First-principles data

With r2SCAN, we obtain for an O atom (bonded to 3 Ga; 2.85 Å from the defect) (the higher in coupling of 2 such) at an O vacancy holding one H (charge +1; as H on metal; the missing O was bonded to 3 Ga; nearest metals Ga at 1.7 Å, Ga at 1.9 Å, Ga at 2.4 Å, Ga at 3.6 Å and Ga at 3.8 Å) in amorphous phase of In-Ga-Zn-O with 1:4:1 cation stoichiometry (remark: such values missed their lab check; a learned potential made the glass) a ¹⁷O quadrupolar coupling constant C_Q of 6.06 MHz and a quadrupolar asymmetry parameter η_Q of 0.59.

With r2SCAN, we obtain for a nearest-neighbor V(Al)–V(As) pair in AlAs (charge 0) a QTAIM charge of a single As atom 2.8 Å away from the defect centre of -1.80 e, a mean Bader charge per atom for 2 As atoms lying 2.9 Å from the defect center of -1.80 e, a mean Bader charge per atom for 3 Al atoms lying 3.6 Å from the defect center of 1.89 e, a mean Bader charge per atom for 4 Al atoms lying 4.1 Å from the defect center of 1.96 e, a mean Bader charge per atom for 2 Al atoms lying 4.2 Å from the defect center of 1.97 e and a mean Bader charge per atom for 3 Al atoms lying 4.9 Å from the defect center of 1.97 e.

Calculations on C transport along the Σ9 (114) symmetric [11̄0]-tilt grain boundary in face-centered cubic Cu with r2SCAN (remark: this method missed its lab check) yield a segregation energy from the energetically most favorable site in bulk copper (negative if exothermic) of -0.54 eV.

Calculations on defective SrZrO₃ (perovskite, 8 f.u. cell, 1 Zr vacancy + 2 O vacancies) (lowest arrangement found, stress-free, space group P1, pseudocubic axes a ≤ b ≤ c) with LDA (remark: not checked against measurements; the perovskite cell is partly reconstructed) yield a unit-cell dimension a of 3.964 Å, a unit-cell edge length b of 4.133 Å, a c-axis length of 4.192 Å, a V/f.u. of 68.66 Å³, a mean metal–anion–metal bridging angle between octahedra of 152.4 deg and a largest departure of a unit-cell angle from 90° of 0.7 deg.

With ωB97M-V//ωB97X-D3(BJ), we obtain for the protolytic elimination of HF from Ta(NH₂)₂F₃ + NH₃ to form Ta(NH₂)₃F₂ in the gas phase (remark: this method missed its lab check on transition metals' reaction enthalpies) an enthalpy of reaction at 298 K of 89.1 kJ mol⁻¹, a reaction Gibbs free energy (T = 100 °C, p = 1 bar) of 92.1 kJ mol⁻¹, a reaction Gibbs free energy (T = 200 °C, p = 1 bar) of 92.5 kJ mol⁻¹, a reaction Gibbs free energy (T = 300 °C, p = 1 bar) of 92.6 kJ mol⁻¹ and a reaction Gibbs free energy (T = 400 °C, p = 1 bar) of 92.4 kJ mol⁻¹.

Calculations on the reaction HCHO* → CH2* + O* on Rh(111) precovered with 1.9 acac per nm² (1.57 nm² cell, acac: acetylacetonate) with RPBE//rev-vdW-DF2 yield an activation barrier relative to the adsorbed reactant of 1.15 eV and an E_a,rev (from separately adsorbed products) of 1.02 eV.

Calculations on an O atom (bonded to 2 Ga and 1 Zn; to 2 Ga and 2 Zn without the defect; 2.87 Å from the defect) at interstitial H (charge +1; as a hydroxyl; nearest metals Zn at 2.5 Å, In at 2.7 Å, Zn at 3.0 Å, Zn at 3.1 Å and Ga at 3.4 Å) in amorphous InGaZnO₄ with a low mass density of 5.24 g cm⁻³ with HSE06 on r2SCAN geometries (remark: such values missed their lab check; a learned potential made the glass; includes a lasting rearrangement of the glass) yield a ¹⁷O quadrupolar coupling constant C_Q of 5.17 MHz.

With HSE06, we obtain for a near-interface V_Al in a pseudomorphic Al₀.₂₅Ga₀.₇₅N/GaN(0001) heterostructure (1.6 Å into the Al0.25Ga0.75N from interface 1, the Ga face, (0001), of GaN against Al0.25Ga0.75N, at a site bonded to 4 N) (remark: one site in one model; a metastable level; the defect moves or rebonds away from this site; this method missed its lab check) a Fermi level position above the GaN VBM where the stable charge state changes between +3 and +2 of 0.96 eV, an energy from the +3/+2 defect transition level up to the GaN CBM of 2.25 eV, a Fermi level position above the Al₀.₂₅Ga₀.₇₅N VBM where the stable charge state changes between +3 and +2 of 1.16 eV and an energy from the +3/+2 defect transition level up to the Al₀.₂₅Ga₀.₇₅N CBM of 2.56 eV.

With r2SCAN, we obtain for an In atom (bonded to 5 O; 3.09 Å from the defect) at an O vacancy with one H 4.2 Å away (charge -1; as H on metal; the missing O was bonded to 2 In and 2 Zn; the metals nearest to the vacant site are In at 1.6 Å, Zn at 2.0 Å, Zn at 2.5 Å, In at 3.1 Å and Zn at 3.3 Å) in In-Zn-O in the amorphous phase (In:Zn at. ratio 1:2) (remark: such values missed their lab check, which had only other elements; a learned potential made the glass; it may ionize in a larger cell; metals trap two of the electrons, and in HSE06 such forms are almost never as stable as charge +1) a ¹¹⁵In nuclear quadrupole coupling constant (C_Q) of -227 MHz and a quadrupolar asymmetry parameter η_Q of 0.70.

Calculations on diffusion of the pair of substitutional Ta and a vacancy on Al sites in bulk L12 Al3Sc with PBEsol (remark: not checked against measurements) yield a migration energy barrier of 1.50 eV.

With transition-state theory on HSE06-D3(BJ)//r2SCAN+rVV10, we obtain for the reaction CH2CH(CH3)2* → H* + CH2C(CH3)2(g) (β-hydride elimination; the group's β H atom goes to a surface Ge atom that is two bonds from its site) at the two atoms of one dimer (Ge-CH2CH(CH3)2 and Ge-H) on otherwise clean Si(001)-2×1, with its top layer of Ge (2.36 nm² cell) (remark: not checked against measurements; a state with two lone dangling bonds may have a lower, spin-polarized form; the products lie above the transition state) a log₁₀ k at 400 °C (barrier crossing, k in s⁻¹) of 2.8, a log₁₀ k at 600 °C (barrier crossing, k in s⁻¹) of 5.2, a log₁₀ k at 800 °C (barrier crossing, k in s⁻¹) of 6.8 and a log₁₀ k at 1000 °C (barrier crossing, k in s⁻¹) of 7.9.

Calculations on one Sr interstitial in hydrogenated amorphous silicon carbide, a-SiC:H, at 42% H (mean over cells' lowest sites) with PBEsol on r2SCAN geometries (remark: not checked against measurements; the glass is a bond-switching model; a charge between them is left out, as it didn't stay on the guest) yield a (0/2+) transition level above the valence band of 0.92 eV.

With r2SCAN on PBEsol geometries, we obtain for non-crystalline Ta₆₀N₁₅O₂₅ (melt-quenched) (remark: a learned potential made the glass) an approximate fraction of the projected DOS at the Fermi energy on Ta atoms of 94 %, an approximate fraction of the projected DOS at the Fermi energy on N atoms of 2 % and an approximate fraction of the projected DOS at the Fermi energy on O atoms of 4 %.

With HSE06-D3(BJ)//r2SCAN+rVV10 with a CCSD(T) cluster correction, we obtain for the etch step (*Si)(*SiH)2SiH + H2O(g) + H2O(g) → (*SiH)2SiH(OH) + *SiH + H2O(g) (H2O breaking the Si-Si back bond, with a second H2O as the proton's relay) on H-Si(110) surface with each top Si atom singly terminated (1.25 nm² cell) (remark: r2SCAN+rVV10 missed its lab check on barriers; a higher saddle may lie on the way; a lower path may exist; the saddle covers only a later part of the step) an activation energy from the adsorbed state of 1.98 eV and a ΔE_TS vs. isolated reactants of 1.52 eV.

Calculations on CH3O adsorbed on Ru(0001) precovered with 2.9 CH2CHCH2 per nm² (1.02 nm² cell) with RPBE//rev-vdW-DF2 (remark: the same calculation in rev-vdW-DF2 missed its lab check on clean surfaces) yield a formation energy referenced to gas-phase CH₄, H₂O and H₂ of 1.52 eV and a weakening of adsorption relative to the clean surface (positive if weaker) of 0.34 eV.

Calculations on Zn/Zr co-doped rocksalt Al₀.₇₅Sc₀.₂₅N with 8.33% Zn and 8.33% Zr on the cation sites (stress-free, one quasi-random Al28Sc12Zr4Zn4N48 cell) with r2SCAN+rVV10 (remark: not checked against measurements) yield an a-axis length of 4.251 Å.